Calculated properties

formula	symmetry	system	theory	remark	isotropic HFCC of ²⁹Si [MHz]	b(²⁹Si) (A∥ = a + 2b) [MHz]
4H-SiC	-	Ti replacing Si paired with O replacing C (Ti_Si–O_C), 4H polytype, charge -1, spin 1/2, on the hexagonal site of C and the quasi-cubic site of Si, about Cs symmetry, nucleus: Si with 3 C at 1.88 to 1.93 Å and 1 Ti at 2.61 Å, 2.61 Å from the atom with the most spin	DFT-HSE06	the isotropic part lacks core polarization	74.5	4.92
diamond cubic Si	Fd-3m	Ag on Si's site next to interstitial H, charge 0, spin 1, about C3v symmetry, nucleus: Si with 4 Si at 2.33 to 2.36 Å, 2.33 Å from the atom with the most spin, mean of 6 alike	PBEsol on HSE06 geometries	not fully relaxed; the isotropic part lacks core polarization	-2.43	-1.59
HfSiO4	I41/amd	Si on Hf's site next to Ti on Hf's site, charge -1, spin 1/2, about Cs symmetry, nucleus: Si with 4 O at 1.62 to 1.63 Å, 3.41 Å from the atom with the most spin	DFT-HSE06	the isotropic part lacks core polarization	-6.15	-0.73
beta-Si3N4	P63/m	Cd on Si's site, charge -1, spin 1/2, about Cs symmetry, nucleus: Si with 4 N at 1.72 to 1.73 Å, 1.73 Å from the atom with the most spin, the lower in isotropic coupling's size of 2 such	DFT-HSE06	the isotropic part lacks core polarization	28.0	0.51
low quartz (SiO2)	-	Hf replacing Si paired with C replacing Si (Hf_Si–C_Si), charge +1, spin 1/2, about C1 symmetry, nucleus: Si with 4 O at 1.61 to 1.62 Å, 3.94 Å from the atom with the most spin	r²SCAN on HSE06 geometries	the isotropic part lacks core polarization	1.64	-0.23
zincblende SiGe	No. 216	Re replacing Si (Re_Si), an ordered alloy, charge 0, spin 1/2, about D2d symmetry, nucleus: Si with 4 Ge at 2.40 Å, 7.86 Å from the atom with the most spin, mean of 8 alike	DD-PBE0 on HSE06 geometries	the isotropic part lacks core polarization	-1.40	-0.25
monoclinic ZrO2	P21/c	Nb on Zr's site next to Si on Zr's site, charge 0, spin 1/2, about C1 symmetry, nucleus: Si with 4 O at 1.64 to 1.72 Å, part of the defect, 3.8 Å from the atom with the most spin	DD-PBE0 on HSE06 geometries	the isotropic part lacks core polarization	-3.49	-0.40
HfO2	Pca21	Si on Hf's site next to interstitial O, charge +1, spin 1/2, about C1 symmetry, nucleus: Si with 6 O at 1.72 to 1.89 Å, part of the defect, 1.81 Å from the atom with the most spin	PBEsol on HSE06 geometries	the electron may be partly the host's own; the isotropic part lacks core polarization	13.4	-0.78